[HSE06] gallium on the arsenic site near the interface of Al₂O₃ on cation-terminated In₀.₅Ga₀.₅As(001), interface 2: lower cation-terminated In₀.₅Ga₀.₅As(001) against Al₂O₃, depth in In₀.₅Ga₀.₅As: 0.7 Å, nearest neighbors of site: 2 Ga + 2 In (remark: one site in one model; one charge is only metastable; includes a wider rearrangement of the stack; not converged with the cell's size; its depth differs with its charge; this method missed its lab check; includes rebonding): vertical level above valence band of In0.5Ga0.5As (charge -1 to 0) = 0.13 eV, relaxation energy after the vertical transition (charge -1 to 0) = 0.94 eV, mass-weighted displacement ΔQ between the charge states (0/-1) = 34.3 amu^½ Å